Simulation summary

| formula | case | method | remark | result |
|---|---|---|---|---|
| one He atom on a free-standing trigonal prismatic (1H) WSe2 monolayer with one top-plane Se atom removed | - | HSE06-D3(BJ) on r²SCAN+rVV10 geometries | r2SCAN+rVV10 missed its lab check on the few such cases measured | upper-side physisorption binding energy, negative if binding is favourable -0.029 eV |
| clean In0.5Ga0.5As(110) surface after uptake of 5.5 Cl atoms/nm² | reaction Cl(g) → Cl(surface), 1.46 nm² cell | RPBE//r²SCAN+rVV10 | r2SCAN+rVV10 missed its lab check on metals; a rebuilt layer, which a real surface needn't reach; the alloy is an ordered stand-in | mean ΔE_rxn from zero up to this coverage -2.81 eV |
| α-cristobalite SiO2(101) with a single-silanol density of 4.9 nm⁻² | band of the torsion of OH bonded to Hf (one mode per cell) at the reacting site before the step Hf-O-H* + ZnEt2 → Hf-O-ZnEt* + C2H6 (earlier: HfCl4 binds at O-H and loses Cl as HCl, then H2O replaces the grafted group's Cl with OH, releasing HCl (three times)), 1.6 nm² cell | r²SCAN+rVV10 | less sure, as it couples to atoms that were held | contribution of the assigned motion to the band 76 % |
| a free-standing (211) film of 5 cation layers cut from antipolar orthorhombic (Pbca) Hf0.5Zr0.5O2 | indexed on a 10.0 × 5.2 × 5.1 Å cell, Hf and Zr in alternate planes, at -3% biaxial strain, bare | one-shot HSE06 on r²SCAN+rVV10 orbitals and geometries | not checked against measurements; the k-mesh can miss a band edge | IE (higher-E_vac face) 8.06 eV; ionisation potential referenced to the lower of the two faces' vacuum levels 7.40 eV; electron affinity E_ea of the termination with the higher vacuum energy 2.74 eV; E_vac − E_CBM on the side where the vacuum level is lower 2.07 eV; theoretical E_gap (counting any surface states) 5.3 eV |